amorphous indium zinc oxide with an atomic In:Zn ratio of 1:2, O atom (bonded to 2 In and 1 Zn; 3.64 Å from the defect) at an O vacancy holding one H (charge +1; as H on metal; the missing O was bonded to 1 In and 3 Zn; nearest metals Zn at 1.9 Å, Zn at 2.0 Å, In at 2.3 Å, Zn at 2.6 Å and Zn at 3.4 Å) by HSE06 on r2SCAN geometries (remark: such values missed their lab check; a learned potential made the glass) -> NQCC C_Q for ¹⁷O 4.73 MHz
amorphous gallium zinc oxide with an atomic Ga:Zn ratio of 5:1, O atom (bonded to 2 Ga and 1 Zn at 1.80 to 2.15 Å), melt-quench model no. 7, without defects by r²SCAN (remark: such values missed their lab check; a learned potential made the glass) -> NQCC C_Q for ¹⁷O -4.76 MHz, electric field gradient asymmetry parameter 0.66
amorphous gallium zinc oxide with an atomic Ga:Zn ratio of 2:1, O atom (bonded to 2 Ga and 2 Zn; 2.98 Å from the defect) at an O vacancy (charge +2; the missing O was bonded to 3 Ga; nearest metals Ga at 2.1 Å, Ga at 2.1 Å, Ga at 2.6 Å, Ga at 2.8 Å and Zn at 2.9 Å) by r²SCAN (remark: such values missed their lab check; a learned potential made the glass) -> NQCC C_Q for ¹⁷O 2.34 MHz, electric field gradient asymmetry parameter 0.25
amorphous In2O3 (a-In2O3), O atom (bonded to 4 In at 2.14 to 2.29 Å) (the higher in coupling of 2 such), melt-quench model no. 5, without defects by r²SCAN (remark: such values missed their lab check; a learned potential made the glass) -> NQCC C_Q for ¹⁷O 2.09 MHz, electric field gradient asymmetry parameter 0.48
amorphous In-Ga-Zn oxide (In:Ga:Zn = 2:3:1), O atom (bonded to 3 Ga; 3.62 Å from the defect) at an O vacancy holding one H (charge -1; as H on metal; the missing O was bonded to 2 In and 2 Ga; nearest metals Ga at 1.8 Å, In at 2.4 Å, Ga at 2.5 Å, In at 3.1 Å and In at 3.3 Å) by HSE06 on r2SCAN geometries (remark: such values missed their lab check; a learned potential made the glass; it may ionize in a larger cell; metals trap two of the electrons, and in HSE06 such forms are almost never as stable as charge +1) -> NQCC C_Q for ¹⁷O 6.32 MHz
amorphous indium zinc oxide with an atomic In:Zn ratio of 1:3, O atom (bonded to 1 In and 3 Zn; 2.90 Å from the defect) at interstitial H (charge +1; as a hydroxyl; nearest metals Zn at 2.4 Å, Zn at 2.5 Å, Zn at 2.7 Å, In at 2.8 Å and Zn at 3.0 Å) by HSE06 on r2SCAN geometries (remark: such values missed their lab check; a learned potential made the glass) -> NQCC C_Q for ¹⁷O 2.25 MHz
amorphous Ga-Zn oxide (Ga:Zn = 1:2), O atom (bonded to 1 Ga and 2 Zn at 1.83 to 1.94 Å), defect-free, quenched sample 6 by r²SCAN (remark: such values missed their lab check; a learned potential made the glass) -> NQCC C_Q for ¹⁷O 4.53 MHz, electric field gradient asymmetry parameter 0.72
amorphous indium gallium oxide with an atomic In:Ga ratio of 1:5, O atom (bonded to 2 Ga; 3.11 Å from the defect) at an O vacancy (charge +2; the missing O was bonded to 2 Ga; nearest metals Ga at 2.7 Å, Ga at 2.7 Å, Ga at 2.9 Å, Ga at 2.9 Å and Ga at 3.4 Å) by r²SCAN (remark: such values missed their lab check; a learned potential made the glass; includes a lasting rearrangement of the glass) -> NQCC C_Q for ¹⁷O -6.31 MHz, electric field gradient asymmetry parameter 0.55
amorphous indium zinc oxide with an atomic In:Zn ratio of 2:1, O atom (of a hydroxyl; neighbours Zn at 2.09 Å (which has 3 O), In at 2.33 Å (6 O), In at 2.35 Å (6 O); H at 0.982 Å; 0.98 Å from the defect) at interstitial H (charge -1; as a hydroxyl; nearest metals Zn at 2.4 Å, Zn at 2.6 Å, In at 2.7 Å, In at 2.8 Å and In at 2.8 Å) by r²SCAN (remark: such values missed their lab check; a learned potential made the glass; it may ionize in a larger cell; metals trap two of the electrons, and in HSE06 such forms are almost never as stable as charge +1) -> NQCC C_Q for ¹⁷O -5.12 MHz, electric field gradient asymmetry parameter 0.36
amorphous multicomponent oxide with In, Ga and Zn cations in a mole ratio of 2:1:3, O atom (bonded to 1 In, 1 Ga and 1 Zn; 3.53 Å from the defect) at an O vacancy (charge +2; the missing O was bonded to 3 In and 1 Zn; nearest metals In at 2.1 Å, In at 2.4 Å, In at 2.7 Å, Zn at 2.8 Å and Zn at 3.4 Å) by HSE06 on r2SCAN geometries (remark: such values missed their lab check; a learned potential made the glass; includes a lasting rearrangement of the glass; the sign means little, as η is near 1) -> NQCC C_Q for ¹⁷O 5.53 MHz
amorphous In-Ga-Zn oxide (In:Ga:Zn = 1:3:6), O atom (bonded to 1 Ga and 3 Zn at 1.87 to 2.06 Å), defect-free, quenched sample 5 by HSE06 on r2SCAN geometries (remark: such values missed their lab check; a learned potential made the glass; the sign means little, as η is near 1) -> NQCC C_Q for ¹⁷O 1.92 MHz
amorphous gallium zinc oxide with an atomic Ga:Zn ratio of 1:5, O atom (bonded to 4 Zn at 1.96 to 2.03 Å) (the higher in coupling of 2 such), melt-quench model no. 3, without defects by HSE06 on r2SCAN geometries (remark: such values missed their lab check; a learned potential made the glass) -> NQCC C_Q for ¹⁷O 2.77 MHz
amorphous multicomponent oxide with In, Ga and Zn cations in a mole ratio of 1:2:1, O atom (bonded to 1 In, 2 Ga and 1 Zn; 3.87 Å from the defect) at an O vacancy with one H 2.4 Å away (charge -1; as H on metal; the missing O was bonded to 3 Ga; the metals nearest to the vacant site are Ga at 1.4 Å, Zn at 2.0 Å, Ga at 2.3 Å, Zn at 3.0 Å and Ga at 3.2 Å) by LAK on r2SCAN geometries (remark: such values missed their lab check; a learned potential made the glass; metals trap two of the electrons, and in HSE06 such forms are almost never as stable as charge +1) -> NQCC C_Q for ¹⁷O 2.53 MHz
amorphous gallium zinc oxide with an atomic Ga:Zn ratio of 1:1, O atom (of a hydroxyl; neighbours Ga at 1.93 Å (which has 5 O), Zn at 2.04 Å (5 O); H at 0.984 Å; 0.98 Å from the defect) at interstitial H (charge -1; as a hydroxyl; nearest metals Zn at 2.6 Å, Ga at 2.6 Å, Zn at 2.7 Å, Zn at 2.8 Å and Ga at 2.9 Å) by r²SCAN (remark: such values missed their lab check; a learned potential made the glass; metals trap two of the electrons) -> NQCC C_Q for ¹⁷O -5.08 MHz, electric field gradient asymmetry parameter 0.80
amorphous indium gallium oxide with an atomic In:Ga ratio of 1:1, O atom (bonded to 1 In and 2 Ga; 3.10 Å from the defect) at an O vacancy holding one H (charge +1; as H on metal; the missing O was bonded to 2 In and 1 Ga; nearest metals Ga at 1.7 Å, In at 2.2 Å, In at 2.3 Å, In at 3.6 Å and In at 3.7 Å) by LAK on r2SCAN geometries (remark: such values missed their lab check; a learned potential made the glass) -> NQCC C_Q for ¹⁷O 3.55 MHz
amorphous indium zinc oxide with an atomic In:Zn ratio of 1:5, O atom (bonded to 2 In and 2 Zn at 1.88 to 2.30 Å), melt-quench model no. 3, without defects by HSE06 on r2SCAN geometries (remark: such values missed their lab check; a learned potential made the glass) -> NQCC C_Q for ¹⁷O -2.23 MHz
amorphous indium gallium oxide with an atomic In:Ga ratio of 1:2, O atom (bonded to 3 In and 1 Ga at 1.93 to 2.33 Å), melt-quench model no. 7, without defects by HSE06 on r2SCAN geometries (remark: such values missed their lab check; a learned potential made the glass) -> NQCC C_Q for ¹⁷O 2.23 MHz
amorphous In-Ga oxide (In:Ga = 2:1), O atom (bonded to 2 In and 1 Ga; to 3 In and 1 Ga without the defect; 3.78 Å from the defect) at an O vacancy with one H 4.3 Å away (charge -1; as H on metal; the missing O was bonded to 2 In and 1 Ga; the metals nearest to the vacant site are In at 1.8 Å, In at 2.0 Å, In at 2.2 Å, In at 2.3 Å and In at 3.8 Å) by r²SCAN (remark: such values missed their lab check; a learned potential made the glass; it may ionize in a larger cell; metals trap two of the electrons, and in HSE06 such forms are almost never as stable as charge +1) -> NQCC C_Q for ¹⁷O 4.39 MHz, electric field gradient asymmetry parameter 0.26
amorphous multicomponent oxide with In, Ga and Zn cations in a mole ratio of 5:1:6, O atom (bonded to 2 In, 1 Ga and 1 Zn; 3.28 Å from the defect) at an O vacancy (charge 0; the missing O was bonded to 2 In and 2 Zn; nearest metals In at 1.6 Å, In at 1.9 Å, Zn at 2.3 Å, Zn at 2.7 Å and Zn at 2.9 Å) by r²SCAN (remark: such values missed their lab check; a learned potential made the glass) -> NQCC C_Q for ¹⁷O 3.38 MHz, electric field gradient asymmetry parameter 0.67
amorphous In-Ga-Zn oxide (In:Ga:Zn = 3:1:1), O atom (neighbours In at 2.04 Å (which has 5 O), In at 2.08 Å (5 O), In at 2.11 Å (5 O); 2.85 Å from the defect) at an O vacancy with one H 3.6 Å away (charge -1; as H on metal; the missing O was bonded to 2 In and 1 Zn; the metals nearest to the vacant site are In at 1.6 Å, In at 2.1 Å, In at 2.2 Å, Zn at 2.6 Å and Zn at 3.1 Å) by r²SCAN (remark: such values missed their lab check; a learned potential made the glass; it may ionize in a larger cell; metals trap two of the electrons, and in HSE06 such forms are almost never as stable as charge +1) -> NQCC C_Q for ¹⁷O 4.94 MHz, electric field gradient asymmetry parameter 0.57
amorphous multicomponent oxide with In, Ga and Zn cations in a mole ratio of 2:1:2, O atom (bonded to 2 In, 1 Ga and 1 Zn; 3.84 Å from the defect) at an O vacancy holding one H (charge -1; as H on metal; the missing O was bonded to 1 In, 1 Ga and 1 Zn; nearest metals Ga at 1.8 Å, Zn at 1.9 Å, Zn at 2.5 Å, In at 2.7 Å and Ga at 3.6 Å) by HSE06 on r2SCAN geometries (remark: such values missed their lab check; a learned potential made the glass; it may ionize in a larger cell; metals trap two of the electrons, and in HSE06 such forms are almost never as stable as charge +1) -> NQCC C_Q for ¹⁷O -3.15 MHz
amorphous multicomponent oxide with In, Ga and Zn cations in a mole ratio of 1:3:2, O atom (bonded to 2 Ga and 1 Zn; 2.49 Å from the defect) at an O vacancy (charge +2; the missing O was bonded to 2 Ga and 1 Zn; nearest metals Ga at 2.0 Å, Zn at 2.2 Å, Ga at 2.2 Å, Ga at 2.9 Å and Ga at 2.9 Å) by LAK on r2SCAN geometries (remark: such values missed their lab check; a learned potential made the glass; the sign means little, as η is near 1) -> NQCC C_Q for ¹⁷O 4.72 MHz
amorphous In-Zn oxide (In:Zn = 5:1), O atom (bonded to 3 In; to 4 In without the defect; 3.12 Å from the defect) at interstitial H (charge +1; as a hydroxyl; nearest metals In at 2.6 Å, In at 2.8 Å, In at 2.9 Å, In at 2.9 Å and In at 3.1 Å) by r²SCAN (remark: such values missed their lab check; a learned potential made the glass) -> NQCC C_Q for ¹⁷O -2.32 MHz, electric field gradient asymmetry parameter 0.64
amorphous multicomponent oxide with In, Ga and Zn cations in a mole ratio of 4:1:1, O atom (bonded to 1 In and 3 Ga at 1.91 to 2.16 Å), melt-quench model no. 7, without defects by r²SCAN (remark: such values missed their lab check; a learned potential made the glass) -> NQCC C_Q for ¹⁷O -3.04 MHz, electric field gradient asymmetry parameter 0.57
amorphous InGaZnO4, O atom (bonded to 1 In, 2 Ga and 1 Zn; to 3 In and 1 Ga without the defect; 1.86 Å from the defect) at an O vacancy with one H 3.4 Å away (charge -1; as H on metal; the missing O was bonded to 3 In and 1 Ga; the metals nearest to the vacant site are Ga at 1.5 Å, Zn at 1.9 Å, Ga at 2.2 Å, Zn at 3.2 Å and Ga at 3.3 Å) by LAK on r2SCAN geometries (remark: such values missed their lab check; a learned potential made the glass; metals trap two of the electrons, and in HSE06 such forms are almost never as stable as charge +1) -> NQCC C_Q for ¹⁷O 4.02 MHz
amorphous multicomponent oxide with In, Ga and Zn cations in a mole ratio of 3:2:1, O atom (bonded to 2 In, 1 Ga and 1 Zn; 2.76 Å from the defect) at an O vacancy (charge +2; the missing O was bonded to 1 In, 1 Ga and 1 Zn; nearest metals Ga at 2.2 Å, In at 2.5 Å, Zn at 2.6 Å, In at 3.1 Å and Ga at 3.5 Å) by HSE06 on r2SCAN geometries (remark: such values missed their lab check; a learned potential made the glass) -> NQCC C_Q for ¹⁷O 2.01 MHz
amorphous Ga2O3 (a-Ga2O3), O atom (bonded to 3 Ga; 2.88 Å from the defect) at an O vacancy (charge 0; the missing O was bonded to 3 Ga; nearest metals Ga at 1.7 Å, Ga at 1.7 Å, Ga at 2.1 Å, Ga at 3.1 Å and Ga at 3.2 Å) by r²SCAN (remark: such values missed their lab check; a learned potential made the glass; the sign means little, as η is near 1) -> NQCC C_Q for ¹⁷O 3.77 MHz, electric field gradient asymmetry parameter 0.95
amorphous In-Ga oxide (In:Ga = 3:1), O atom (bonded to 4 In; 3.47 Å from the defect) at interstitial H (charge -1; as a hydroxyl; nearest metals In at 2.6 Å, In at 2.6 Å, In at 2.9 Å, In at 3.2 Å and In at 3.5 Å) by HSE06 on r2SCAN geometries (remark: such values missed their lab check; a learned potential made the glass; metals trap two of the electrons, and in HSE06 such forms are almost never as stable as charge +1) -> NQCC C_Q for ¹⁷O -2.37 MHz
amorphous multicomponent oxide with In, Ga and Zn cations in a mole ratio of 1:1:2, O atom (bonded to 1 Ga and 3 Zn; 3.59 Å from the defect) at interstitial H (charge -1; as a hydroxyl; nearest metals Ga at 2.3 Å, Ga at 2.4 Å, In at 2.8 Å, In at 2.8 Å and Zn at 2.9 Å) by LAK on r2SCAN geometries (remark: such values missed their lab check; a learned potential made the glass; it may ionize in a larger cell; metals trap two of the electrons, and in HSE06 such forms are almost never as stable as charge +1; includes a lasting rearrangement of the glass) -> NQCC C_Q for ¹⁷O 1.94 MHz
amorphous multicomponent oxide with In, Ga and Zn cations in a mole ratio of 1:4:1, O atom (neighbours Ga at 1.90 Å (which has 4 O), Zn at 1.92 Å (4 O), Ga at 1.95 Å (5 O), Zn at 2.40 Å (4 O); 2.44 Å from the defect) at interstitial H (charge -1; as H on metal; nearest metals Ga at 1.7 Å, Zn at 1.9 Å, Zn at 2.6 Å, Ga at 3.1 Å and Ga at 3.3 Å) by HSE06 on r2SCAN geometries (remark: such values missed their lab check; a learned potential made the glass; usually not the lowest form at this charge) -> NQCC C_Q for ¹⁷O 4.69 MHz, electric field gradient asymmetry parameter 0.47